Within r²SCAN, NaHg$_{2}$GaSe$_{4}$(101) (No. 82) (remark: perhaps lowered by a distortion) is found to have a surface energy σ of 0.41 J m-2. Within r2SCAN+U, the (01-12) surface of TiVO3 (R3c) (remark: may be polar) is found to have a surface energy σ of 1.45 J m-2. Within r2SCAN+rVV10, the (312) face of strontium dibromide (SrBr$_{2}$) (No. 205) is found to have a surface energy σ of 0.36 J m-2. Within r²SCAN, the (001) surface of Ta4Ru2Rh7Pt7 (P4/mmm) is found to have a surface energy σ of 1.97 J m-2. Within r²SCAN, Ti$_{3}$Mo$_{2}$Tc$_{2}$(11$\bar{2}$0) (No. 166) is found to have a surface energy σ of 2.69 J m-2. NaCa$_{4}$Ag$_{2}$Te$_{6}$(01$\bar{1}$3) (No. 164) was studied in r²SCAN, where its surface energy σ equals 0.34 J m-2. Within r²SCAN, Sr$_{2}$Pd$_{2}$Pt(112) (No. 71) is found to have a surface energy σ of 0.86 J m-2. TlBa$_{2}$InO$_{5}$(010) (No. 46) was studied in r²SCAN (remark: may be polar), where its surface energy σ equals 1.25 J m-2. Zn$_{2}$AsCl(102) (No. 122) was studied in r2SCAN+rVV10, where its surface energy σ equals 0.53 J m-2. MgHfZr$_{4}$N$_{6}$(10$\bar{1}$4) (No. 166) was studied in r²SCAN, where its surface energy σ equals 1.93 J m-2. Within r²SCAN, Li$_{5}$NbO$_{5}$(010) (No. 12) is found to have a surface energy σ of 0.63 J m-2. Within r²SCAN, Ru$_{5}$OsAl$_{7}$(001) (No. 107) is found to have a surface energy σ of 1.49 J m-2. Within r²SCAN, Cr$_{3}$Ir$_{2}$Au$_{2}$(001) (No. 123) is found to have a surface energy σ of 0.89 J m-2. IrPd$_{2}$Sb$_{3}$(012) (No. 62) was studied in r²SCAN, where its surface energy σ equals 0.88 J m-2. RaNbO$_{3}$(20$\bar{2}$1) (No. 194) was studied in r2SCAN+rVV10, where its surface energy σ equals 1.31 J m-2. Within r2SCAN+rVV10, In$_{7}$SiCAs$_{7}$S$_{32}$(1$\bar{1}$1) (No. 1) is found to have a surface energy σ of 0.44 J m-2. Within r²SCAN, Sr$_{16}$Sn$_{7}$PoO$_{32}$(001) (No. 10) is found to have a surface energy σ of 0.84 J m-2. Zr$_{4}$Ni$_{4}$SnGe$_{3}$(310) (No. 215) (spin-unpolarized) was studied in r2SCAN+rVV10 (remark: may be polar), where its surface energy σ equals 2.47 J m-2. Within r²SCAN, PX-phase lead titanium oxide(120) is found to have a surface energy σ of 0.47 J m-2. The (001) surface of PbRh3O6 (Cmcm) was studied in r²SCAN, where its surface energy σ equals 0.38 J m-2. Within r2SCAN+rVV10, La$_{2}$CdSe$_{4}$(112) (No. 122) is found to have a surface energy σ of 0.57 J m-2. Within r²SCAN, the (001) surface of MgMnAl2 (P4/nmm) is found to have a surface energy σ of 0.82 J m-2. CdSn$_{3}$O$_{7}$(010) (No. 2) was studied in r²SCAN, where its surface energy σ equals 1.09 J m-2. ErPd₃Ge₂(100) surface (C2/m, #12) was studied in r²SCAN, where its surface energy σ equals 1.33 J m-2.